Computed values

amorphous mixed oxide of indium, gallium and zinc in the atomic proportions 1:4:1, O atom (neighbours Ga at 1.86 Å (which has 4 O), In at 2.07 Å (5 O), In at 2.08 Å (6 O); 2.48 Å from the defect) at interstitial H (charge -1; as H on metal; nearest metals In at 1.7 Å, Ga at 2.6 Å, In at 2.7 Å, Ga at 2.8 Å and Zn at 2.8 Å)
functional: r2SCAN
remark: such values missed their lab check; a learned potential made the glass; usually not the lowest form at this charge
¹⁷O quadrupolar coupling constant C_Q: 5.86 MHz
EFG tensor asymmetry: 0.46

amorphous Al2O3 on amorphous InGaZnO4, Al atom (bonded to 4 O at 1.73 to 1.79 Å; 2.3 Å from the defect's centre; 3.4 Å into the amorphous Al2O3 from the interface) at an O vacancy with added H (charge +3; 3.4 Å into the amorphous Al2O3 from the interface) in a stack
functional: r2SCAN ΔSCF on HSE06 geometries
remark: atoms' shifts narrowly missed their lab check; one small model of the interface; includes a wider rearrangement of the stack; atoms move off their sites; the passivant doesn't stay bonded at the defect; the frozen core made Al's shifts 12% off in test molecules
Al 2p core-level shift with respect to the mean binding energy in the interior of a-Al2O3 without the defect: 0.30 eV

Si_N near the Si3N4/GaN polar-face interfaces, Ga-face GaN(0001)/Si3N4, interface no. 1, 3.9 Å on the GaN side
functional: TASK
remark: one site in one model; a metastable level in HSE06; the same calculation in HSE06 missed its lab check
(0/-1) charge transition level above the VBM of GaN: 1.48 eV

a shorted capacitor of wurtzite Al0.67Sc0.33N (0001) between Ti-ended TiN(111) electrodes, 8 cation planes thick, ordered alloy with zigzag chains of the rarer cation, rock-salt TiN strained to fit the film, abrupt single-domain model, polarized from bottom to top, with one N vacancy in the layer of cation plane 3 from the bottom, one per 55 Å², neutral cell, planes counted from the interface that the polarization points away from
functional: r2SCAN+rVV10
remark: not checked against measurements; the electrode is strained by up to 5.6%
cation ⟨q_Bader⟩ in cation layer 1: 2.13 e
cation ⟨q_Bader⟩ in cation layer 2: 2.21 e
cation ⟨q_Bader⟩ in cation layer 3: 1.99 e
cation ⟨q_Bader⟩ in cation layer 4: 2.22 e
cation ⟨q_Bader⟩ in cation layer 5: 2.22 e
cation ⟨q_Bader⟩ in cation layer 6: 2.22 e